DFT results

Q: What does r2SCAN+rVV10 give for a short-circuited Mo(110)/Hf0.5Zr0.5O2(001)/Mo(110) capacitor with a polar Pca2_1 film (8 cation planes thick, ordered alloy, bcc Mo strained to fit the film, abrupt single-domain model, polarization counted from cubic fluorite, polarized from bottom to top, with one added H atom in the bottom electrode, one per 79 Å², neutral cell, planes counted from the interface that the polarization points away from) (remark: not checked against measurements)?
A: The mean cation Bader charge in cation plane 7 is 2.66 e and the mean cation Bader charge in cation plane 8 is 2.27 e.

Task: estimate the r2SCAN+rVV10 result for a wurtzite Al0.67Sc0.33N(0001) film sandwiched between two Pt(111) electrodes under short-circuit boundary conditions (8 cation planes thick, ordered alloy with zigzag chains of the rarer cation, fcc Pt strained to fit the film, abrupt single-domain model, polarized from bottom to top, with one added N atom in the layer of cation plane 3 from the bottom, one per 55 Å², neutral cell, planes counted from the interface that the polarization points away from) (remark: not checked against measurements).
Answer: mean cation Bader charge in cation plane 7 2.23 e and mean cation Bader charge in cation plane 8 2.19 e

Q: What does r2SCAN+rVV10 give for the TiN/o-Hf0.5Zr0.5O2/TiN stack in short circuit ((001)-oriented Pca2_1 film, Ti-terminated (111) electrodes) (8 cation planes thick, ordered alloy, rock-salt TiN strained to fit the film, abrupt single-domain model, polarization counted from cubic fluorite, with Mo in place of the metal of the electrode's first plane at its top interface, polarized toward the top interface, planes counted from the interface that the polarization points away from) (remark: not checked against measurements)?
A: The mean cation Bader charge in cation plane 7 is 2.66 e and the mean cation Bader charge in cation plane 8 is 2.28 e.

Q: What does r2SCAN+rVV10 give for a shorted capacitor of polar (Pca21) ZrO2 (001) between W(110) electrodes (8 cation planes thick, bcc W strained to fit the film, abrupt single-domain model, polarization counted from cubic fluorite, with 1/2 O removed for each outermost cation at its top interface, polarized away from the top interface, planes counted from the interface that the polarization points away from) (remark: not checked against measurements)?
A: The mean cation Bader charge in cation plane 7 is 2.67 e and the mean cation Bader charge in cation plane 8 is 2.28 e.

Q: What does r2SCAN+rVV10 give for the RuAl/Ga0.67Sc0.33N/RuAl stack in short circuit ((0001)-oriented wurtzite film, Al-terminated (001) electrodes) (8 cation planes thick, ordered alloy with zigzag chains of the rarer cation, CsCl-type RuAl strained to fit the film, abrupt single-domain model, planes numbered from the interface P points away from) (remark: not checked against measurements)?
A: The mean cation Bader charge in cation plane 7 is 1.68 e and the mean cation Bader charge in cation plane 8 is 1.14 e.